First-principles data

- monoclinic HfO<sub>2</sub>, Br incorporated on the O sublattice, O site, CN = 3 (Hf), d<sub>avg</sub> = 2.08 Å, M = 1 μB (q = 0), 0 μB (q = -1): r²SCAN (remark: one charge would lose its carrier to a band; such barriers missed their lab check, and real ones can be far lower) classical e⁻ capture barrier (CCD curve crossing, q<sub>initial</sub> = 0) 0.13 eV
- the reactant complex of the gas-phase ligand exchange MoOCl4 + AlH3 → MoH(O)Cl3 + AlH2Cl, singlet: r²SCAN-D4//ωB97X-D3(BJ) (remark: not checked against measurements) relative enthalpy at 298 K (vs. separated reactants) -86.3 kJ/mol
- gas-phase conversion of TiF<sub>4</sub> to Ti(SiCl<sub>3</sub>)F<sub>3</sub> via silylation by SiHCl<sub>3</sub> with release of HF: ωB97X-D3(BJ) ΔS‡ (298 K, 1 bar, singlet path, vs. separated reactants) -149.4 J/(mol K), ΔE<sub>ZPE</sub> (singlet TS minus separated reactants) -4.4 kJ/mol
- gaseous ZrCl3(acac), name: (acetylacetonato)trichlorozirconium: binary-encounter-Bethe (BEB) theory on Hartree-Fock orbitals with an ωB97M-V threshold (remark: not checked against measurements; Hartree-Fock's electronic state may differ from DFT's) electron-impact ionisation rate coefficient for Maxwellian electrons at kT = 2 eV 3.9e-16 m³/s, electron-impact ionisation rate coefficient for Maxwellian electrons at kT = 3 eV 3.8e-15 m³/s, electron-impact ionisation rate coefficient for Maxwellian electrons at kT = 5 eV 2.8e-14 m³/s, electron-impact ionisation rate coefficient for Maxwellian electrons at kT = 10 eV 1.6e-13 m³/s
- SiCl<sub>2</sub>N(CH<sub>3</sub>)<sub>2</sub> adsorbate on IrSi(011) with Si termination, indexed with axes b < a < c: r²SCAN+rVV10//rev-vdW-DF2 (remark: the same calculation in rev-vdW-DF2 missed its lab check) E<sub>f</sub> vs. CH<sub>4</sub>(g), NH<sub>3</sub>(g), SiH<sub>4</sub>(g), HCl(g) and H<sub>2</sub>(g) -2.89 eV
- β-Si<sub>3</sub>N<sub>4</sub>, defect pair of P incorporated on the Si sublattice and an O interstitial defect, charge -1, atom: N with 1 P at 1.69 Å and 2 Si at 1.76 to 1.77 Å, 1.7 Å from the defect: r²SCAN ground-state q<sub>Bader</sub>(N) -2.23 e, Bader charge difference Δq of N (defective minus pristine crystal) 0.08 e
- a-Al<sub>2</sub>O<sub>3</sub> with a surface OH coverage of 7.2 per nm², reaction C2H3O2* + H2 → AcOH + H* at a full inhibitor layer of acetic acid (bound by AcOH + OH* → C2H3O2* + H2O; 5.4 per nm²), in-plane cell area 1.11 nm², pressure of the gas 10 Pa: transition-state theory on rev-vdW-DF2//r²SCAN+rVV10 (remark: r2SCAN+rVV10 missed its lab check on layers' densities and losses; one patch of a glass that a learned potential made; the reference surface relaxed to a lower form; the slab has a lower form) Arrhenius activation energy referenced to the adsorbed state at 250 °C 1.34 eV, log10 of the surface reaction rate constant relative to the adsorbed state, k in s⁻¹, T = 250 °C -2.6, log10 of the reaction probability per surface collision at 250 °C -15.9
- amorphous oxide with a metal composition of In:Ga:Zn = 2:1:1, O atom (bonded to 2 Ga and 2 Zn; 2.82 Å from the defect) at an O vacancy holding one H (charge +1; as H on metal; the missing O was bonded to 1 In and 2 Ga; nearest metals In at 1.9 Å, Ga at 2.4 Å, Ga at 2.7 Å, Zn at 3.2 Å and Zn at 3.3 Å): LAK on r²SCAN geometries (remark: such values missed their lab check; a learned potential made the glass; the sign means little, as η is near 1) ¹⁷O quadrupole coupling constant (C_Q) -2.96 MHz
- α-quartz GeO2 in P3121, Mg on Ge's site: r²SCAN (remark: this charge state isn't settled) Q<sub>Bader</sub>(Mg), q = +4 1.79 e, Q<sub>Bader</sub>(Mg), q = +3 1.76 e, Q<sub>Bader</sub>(Mg), q = -2 1.75 e
- wurtzite AlN with Sc on 33.3% of the cation sites, (0001) film at +3% biaxial strain, one quasi-random Al32Sc16N48 cell: r²SCAN (remark: not checked against measurements) a 3.361 Å, unit-cell parameter c 4.803 Å
- bare RuAl(110), surface Al atom (bonded to 6 Ru and 2 Al, and to Si of the adsorbate; 0.2 Å above the adsorbate-free surface's top heavy atom) beside reacted SiH3(NiPr2) (split into C6H15NSi (on Al and Ru) and 2 × H (on Ru)), coverage 1.00 per nm²: r²SCAN on r²SCAN+rVV10 geometries (remark: other products may be lower) ground-state partial charge on Al from Bader analysis 1.88 e, Bader charge on Al in the core-hole state, including the charge of the hole 0.52 e
- toluene adsorbed on α-cristobalite SiO2(101) with 4.9 single silanols per nm², intact molecule, surface coverage 0.61 nm^-2: r²SCAN+rVV10 (remark: this method missed its lab check) energy of adsorption, negative when adsorption is favorable -0.65 eV
- gas-phase reaction CF2CCHC(CF2)OH → CF2CCC(CF2)OH + H: optB88-vdW//PBE0-D3(BJ) (remark: not checked against measurements) ΔH<sub>rxn</sub> at 298 K 364.9 kJ/mol
- the gas-phase dissociative electron attachment e⁻ + SbBr2(NH2) → SbBr(NH2)⁻ + Br: ωB97M-V//ωB97X-D3(BJ) (remark: not checked against measurements) thermochemical onset at 0 K 1.22 eV
- SiIOH_ads → SiOH_ads + I_ads on silicon-terminated Mo<sub>3</sub>Si(110): optB88-vdW//rev-vdW-DF2 (remark: the same calculation in rev-vdW-DF2 missed its lab check) forward activation barrier from the adsorbed reactant 0.15 eV
- gaseous SiBr(OMe)3⁻, doublet, anion of: bromotrimethoxysilane: ωB97X-D3(BJ) (remark: the ion is at best metastable) largest O–Si–O bond angle 105 deg